compound	symmetry	case	functional	surface energy [J m-2]
Na2ZnBr4	Pnma, orthorhombic	(121) face	r2SCAN	0.19